DFT results

a free-standing (100) film of 6 cation layers cut from monoclinic (P21/c) HfO2, with 1 HCl taken up on each face per 27 Å² cell by r2SCAN+rVV10 (remark: not checked against measurements; sensitive to the arrangement of H; the k-mesh can miss a band edge) -> ionisation energy (mean of both faces) 8.32 eV, electron affinity (mean of both faces) 4.07 eV, theoretical band gap (counting any surface states) 4.25 eV
PbPt [P6₃/mmc, no. 194] by PBEsol + Boltzmann transport (remark: the same calculation in r2SCAN missed its lab check) -> phonon-limited resistivity at 373 K (along a) 16.2 μΩ cm, phonon-limited resistivity at 373 K (along c) 34.3 μΩ cm, phonon-limited resistivity at 373 K (averaged over directions) 19.7 μΩ cm
electron-impact dissociative attachment of AlCl(NH₃) gas forming Al(NH₃) and Cl⁻ by ωB97M-V//ωB97X-D3(BJ) (remark: not checked against measurements; a structure keeps a stray imaginary mode) -> thermochemical threshold energy at 0 K 1.68 eV
single Ru atom on suspended pristine graphene, 4% biaxial tension applied by RPBE on r2SCAN+rVV10 geometries (remark: the same calculation in r2SCAN+rVV10 missed its lab check) -> binding energy (at its deepest site, against the free atom, positive if bound) 1.43 eV, energy relative to the free atom (at the transition state for passing through) 5.42 eV
gaseous Ni(OH)(Me-amd), name: (N,N'-dimethylacetamidinato)(hydroxo)nickel by binary-encounter-Bethe (BEB) theory on Hartree-Fock orbitals with an ωB97M-V threshold (remark: not checked against measurements; Hartree-Fock's electronic state may differ from DFT's) -> total electron-impact ionization cross section at 8 eV 0.0429 Å², total electron-impact ionization cross section at 10 eV 0.429 Å², total electron-impact ionization cross section at 12 eV 0.864 Å², total electron-impact ionization cross section at 15 eV 2.19 Å², total electron-impact ionization cross section at 20 eV 5.48 Å², total electron-impact ionization cross section at 30 eV 10.9 Å²
interstitial Hf inside the layer in free-standing monolayer 1T-HfS2 by r2SCAN+rVV10 + SOC (remark: such values missed their lab check) -> transition level above valence band (+2/+1) 0.92 eV, transition level below conduction band (+2/+1) 0.65 eV, transition level relative to the vacuum level (+2/+1) -5.72 eV
Ge-Si bond oxidation in an aqueous medium with H₂O₂ as the oxidizing agent (SiGe represented by a GeF₃-SiH₃ cluster), extra explicit H2O: 3, etchant: 1 mol/L, reaction type: multistep oxidation by PBE0-D3(BJ)/SMD//B3LYP-D4 (remark: this method missed its lab check; another path, with a much lower barrier, may be taken instead; ωB97M-V's barriers for Ge and SiGe are far above those from measured etch rates) -> Gibbs energy barrier at 25 °C (largest rise from the reactants or any minimum reached first) 43.6 kJ/mol, log10 of the Eyring rate per bond in s⁻¹ (25 °C, 1 mol/L of etchant) 5.2
tetragonal P42/nmc HfO₂ with La substituting 6.25% of the cation sites and charge-compensating vacancies on 1.56% of the O sites, cell and ions relaxed to zero stress, single Hf₃₀La₂O₆₃ SQS cell by r2SCAN+rVV10 (remark: not checked against measurements; the tetragonal cell is distorted, and is tetragonal only on average) -> shortest edge of the pseudocubic cell 5.112 Å, middle edge of the pseudocubic cell 5.117 Å, longest edge of the pseudocubic cell 5.151 Å